DFT results

- tetragonal Mg2Ir5ZnB2 (P4/mbm), geometry optimized at the r²SCAN level: r2SCAN+SOC ρλ along the a axis at constant λ 29.8 ×10⁻¹⁶ Ω m², resistivity–mean free path product for transport along c, constant-λ approximation 7.33 ×10⁻¹⁶ Ω m², ρλ product (constant mean free path, from the direction-averaged conductivity) 14.7 ×10⁻¹⁶ Ω m²
- c-[CCCH2CH2CH(O)CHCH2CH2]* + O* → c-[CCCH2CH2CCH(O)CH2CH2]* + OH* on Ir(211): harmonic transition-state theory on RPBE//rev-vdW-DF2 (remark: a lower path, on which other bonds change too, may exist; a much lower path may exist) log10 of the forward rate constant in s⁻¹ at 200 °C, per site at unit coverages -11.5, log10 of the forward rate constant in s⁻¹ at 300 °C, per site at unit coverages -7.2, log10 of the forward rate constant in s⁻¹ at 400 °C, per site at unit coverages -4.1, log10(k_rev/s⁻¹) at 300 °C, per site at unit coverages -1.1
- a-InGaZnO (In:Ga:Zn = 4:2:3), O atom (bonded to 3 In and 1 Zn; 2.14 Å from the defect) at interstitial H (charge -1; as a hydroxyl; nearest metals Zn at 2.3 Å, Zn at 2.3 Å, Zn at 2.5 Å, In at 2.7 Å and In at 3.1 Å): r2SCAN (remark: not checked against measurements; a learned potential made the glass; it may ionize in a larger cell; metals trap two of the electrons, and in HSE06 such forms are almost never as stable as charge +1; without the cell's charged background, about 0.2 eV higher per unit of positive charge; with the core hole its sign may differ) ΔE_B(O 1s, initial state) with respect to the pristine-film O average -0.38 eV, initial-state oxygen 1s core-electron binding energy minus that of the same atom without the defect -0.17 eV
- hydrogenated amorphous silicon carbide (SiC:H) with 42% H (modelled as Si40C44H60), one CO2 molecule, at one cell's bottleneck, centred 1.73 Å from the nearest atom of the undisturbed glass, closest contact O to H 2.02 Å: r2SCAN+rVV10 (remark: the glass is a bond-switching model; for the intact gas, which may also react with the glass) length of the diffusive jump over the energy barrier 2.5 Å, net displacement of the most displaced host atom in the barrier-crossing event 0.4 Å, saddle-point energy of that single hop relative to its higher-energy endpoint (lower-precision settings) 0.23 eV, energy barrier for that single jump from its lower-energy side at coarser settings 0.38 eV
- clean GaAs(001)-c(4×4)β, reaction PH2C(CH3)3(g) → PHC(CH3)3* + H* (dissociative adsorption) at the two atoms of one dimer (bare As and bare As), the dimer is the middle one of its block, 1.28 nm² cell: HSE06-D3(BJ)//r2SCAN+rVV10 (remark: r2SCAN+rVV10 missed its lab check on barriers; other bonds change too) reverse activation barrier E_a(rev) 0.62 eV
- vacant O site in amorphous In–Ga–Zn oxide (In:Ga:Zn = 3:2:1), sample-averaged value: HISS + transition-state theory with r2SCAN prefactors (remark: a learned potential made the glass; not checked against measurements) activation energy of the defect's diffusivity at charge +2, 100 to 400 °C 1.55 eV
- Ni (Fm-3m), Cl trapped at a vacancy, ferromagnetic: PBEsol on rescaled RPBE geometries (remark: not checked against measurements) base-10 logarithm of the number of vacancies per host atom needed to bind half of the chlorine atoms at 100 °C -54.6, base-10 logarithm of the number of vacancies per host atom needed to bind half of the chlorine atoms at 400 °C -31.3, base-10 logarithm of the number of vacancies per host atom needed to bind half of the chlorine atoms at 800 °C -20.5
- clean strained-Si (001) surface (2×1, +3.0% in-plane strain), reaction 2 As (top layer) → As2(g) + a dimer vacancy (desorption of a group V dimer) at the two atoms of one dimer (bare As and bare As), slab model with a 2.51 nm² lateral cell: r2SCAN+rVV10 (remark: not checked against measurements) overall reaction energy, products separated 5.34 eV